DFT results

the gas-phase reaction TaF4(NEtMe) → TaF4 + NEtMe by a collision-limit estimate on ωB97M(2)//PBE0-D3(BJ) (remark: not checked against measurements) => maximum possible log10 k∞ at 200 °C, k∞ in s⁻¹ -21.0, maximum possible log10 k∞ at 300 °C, k∞ in s⁻¹ -13.9, maximum possible log10 k∞ at 400 °C, k∞ in s⁻¹ -8.9
3-atom Rh nanocluster on the (101) face of α-cristobalite SiO2 carrying 2.4 Me3SiO groups/nm² and 2.4 OH groups/nm², unreacted with the surface by r2SCAN+rVV10 (remark: this method missed its lab check; may include a change of the surface itself; an atom lies within the surface; rests on an intact structure that is metastable against reacting with the surface; the flat form isn't level) => energy of the heaped or upright form less the flat-lying form 0.15 eV
surface reaction CHCCHCCCH* + O* ⟶ CHCCCHCC* + OH* on the Ru(10-11) slab by rev-vdW-DF2 (remark: this method missed its lab check) => activation energy relative to the separately adsorbed reactants 1.61 eV
[Zn(NH2OH)(H2O)5]2+ in water, octahedral, singlet, ligand bound by 1 amine N, protonated at O on N; ligand, in any protonation state: hydroxylamine by B3LYP-D4/C-PCM with no outer waters (remark: a structure keeps a stray imaginary mode) => O–H bond length of the H with the most positive partial charge 0.971 Å, zero point energy E_ZP 433.1 kJ mol⁻¹, CN_Zn 6
Al-substituting Co at the [001] symmetric tilt Σ5 (310) grain boundary in CsCl-type NiAl, one solute atom per 0.78 nm² by RPBE (remark: not checked against measurements) => impurity segregation energy at the most favourable site with respect to a substitutional lattice site in bulk NiAl (negative = exothermic) -0.42 eV
H loss from CH3NCH2* to give CH3NCH* and H* on Si-terminated C49-TiSi2(021) (a axis shortest, b axis longest) by r2SCAN+rVV10//rev-vdW-DF2 (remark: the same calculation in rev-vdW-DF2 missed its lab check) => forward activation barrier from the adsorbed reactant 0.67 eV, transition-state level on the energy profile, with the gas-phase reactant as zero -1.21 eV
gas-phase ion-pair formation e⁻ + LaMe → La⁺ + CH3⁻ + e⁻ by r2SCAN-D4//ωB97X-D3(BJ) (remark: not checked against measurements; an atom's spin-orbit lowering may be too small) => thermochemical threshold at 0 K 8.13 eV
Mo (110), bare, reaction Mo(CO)6 → Mo(CO)5* + CO* at a full inhibitor layer of pyridine (bound by pyridine → C5H4N* + ½ H2; 4.6 per nm²), less one molecule per cell,, 1.54 nm² cell by rev-vdW-DF2//r2SCAN+rVV10 (remark: not checked against measurements; the top may be a constrained point on the way into the layer) => energy of the transition state with respect to the separated reactants -0.10 eV, TS energy on the inhibited surface relative to that on the uninhibited surface, each at its best site 4.52 eV
amorphous indium gallium zinc oxide with an atomic ratio of In:Ga:Zn = 1:1:2, Zn atom (neighbours O at 1.91, 1.93 and 1.98 Å; H at 1.80 Å; nearest metal Zn at 2.67 Å; 1.8 Å from the defect) at interstitial H (charge 0; as H on metal; nearest metals Zn at 1.8 Å, Zn at 1.8 Å, Ga at 2.5 Å, Zn at 2.9 Å and Zn at 3.0 Å) by HSE06 on r2SCAN geometries (remark: a learned potential made the glass; the structure isn't a minimum in HSE06; the isotropic part lacks core polarization; this form is never the stable one in HSE06) => ⁶⁷Zn isotropic hyperfine parameter A_iso -46.3 MHz, smallest-magnitude principal component of the zinc-67 hyperfine interaction -30.0 MHz, ⁶⁷Zn HFC tensor principal value of intermediate magnitude -49.0 MHz, principal ⁶⁷Zn hyperfine coupling constant of largest magnitude -59.7 MHz
hydroxylated MgO(111), with 13.1 bridging OH per nm², loss peak (mostly the O-H stretch of OH bonded to three Mg) in the infrared difference spectrum (after less before, reacting groups only, field normal to the surface, 20 cm-1 line width) of the step O-H* + HfCl4 → O-HfCl3* + HCl, 0.9 nm² cell by r2SCAN+rVV10 (remark: such values missed their lab check in r2SCAN+rVV10; the product may have lower forms) => harmonic wavenumber 3903 cm^-1
amorphous indium gallium zinc oxide with an atomic ratio of In:Ga:Zn = 1:3:6, Zn atom (bonded to 4 O at 1.92 to 2.09 Å), defect-free, quenched sample 3 by LAK on r2SCAN geometries (remark: such values missed their lab check; a learned potential made the glass) => ⁶⁷Zn quadrupole coupling C_Q (eQV_zz/h) -24.7 MHz
α-gallium nitride, P_N–F_i complex, charge 0, spin 1/2, about Cs symmetry, nucleus: Ga with 3 N at 1.92 to 1.95 Å, 1 F at 2.11 Å and 1 P at 2.35 Å, 2.35 Å from the atom with the most spin by DD-PBE0 on HSE06 geometries (remark: this charge is never the stable one) => ⁶⁹Ga quadrupole coupling constant 37.7 MHz, Voronoi spin population of the atom 0.048 electrons